DFT results

[LAK on r2SCAN geometries] amorphous ternary oxide containing gallium and zinc in a mole ratio of 1 to 2, O atom (bonded to 1 Ga and 3 Zn; 3.72 Å from the defect) at an O vacancy (charge +2; the missing O was bonded to 3 Zn; nearest metals Zn at 1.8 Å, Zn at 1.9 Å, Ga at 3.0 Å, Ga at 3.1 Å and Ga at 3.2 Å) (remark: such values missed their lab check; a learned potential made the glass; includes a lasting rearrangement of the glass): C_Q (e²qQ/h) of ¹⁷O = -2.64 MHz
[LAK on r2SCAN geometries] amorphous In-Zn oxide (In:Zn = 2:1), O atom (bonded to 3 In and 1 Zn at 2.04 to 2.41 Å), defect-free, quenched sample 7 (remark: such values missed their lab check; a learned potential made the glass; the sign means little, as η is near 1): C_Q (e²qQ/h) of ¹⁷O = -3.12 MHz
[HSE06 on r2SCAN geometries] amorphous ternary oxide containing indium and gallium in a mole ratio of 1 to 5, O atom (neighbours Ga at 1.83 Å (which has 4 O), Ga at 1.92 Å (5 O), In at 2.14 Å (5 O); 2.6 Å from the defect) at an O vacancy holding one H (charge +1; as H on metal; the missing O was bonded to 1 In and 2 Ga; nearest metals Ga at 2.0 Å, In at 2.1 Å, Ga at 3.0 Å, Ga at 3.1 Å and Ga at 3.6 Å) (remark: such values missed their lab check; a learned potential made the glass): C_Q (e²qQ/h) of ¹⁷O = 6.76 MHz, EFG asymmetry parameter η = 0.41
[HSE06 on r2SCAN geometries] non-crystalline InGaZnO4, O atom (bonded to 2 Ga and 1 Zn; 3.70 Å from the defect) at an O vacancy with one H 2.7 Å away (charge -1; as H on metal; the missing O was bonded to 1 In and 2 Zn; the metals nearest to the vacant site are Zn at 1.2 Å, Zn at 1.8 Å, In at 2.3 Å, Ga at 2.9 Å and Ga at 2.9 Å) (remark: such values missed their lab check; a learned potential made the glass; metals trap two of the electrons, and in HSE06 such forms are almost never as stable as charge +1): C_Q (e²qQ/h) of ¹⁷O = 6.39 MHz